Calculated properties

crystal	functional	remark	result
NbSe₃ bilayer	r²SCAN+rVV10	this method failed a lab check: work of separation	work of separation 0.428 J/m²
HfZrO₄ (102) (P2₁) [ferroelectric hafnia (210)] with a CaNb₂O₆ (100) (Pbcn) overlayer	r²SCAN+rVV10	-	work of separation 1.82 J/m²; shortest nearest-neighbor distance across the interface 2.13 Å; potential step due to the interface dipole -3.67 eV